Calculated properties

crystal	case	functional	remark	segregation energy from a substitutional site in bulk Cu (negative if bound) (most stable site) [eV]
Br impurity at the Σ5 (310)[001] symmetric tilt grain boundary in face-centered cubic Cu	area per solute atom of 0.81 nm²	RPBE	the same calculation in r2SCAN missed its lab check	-1.03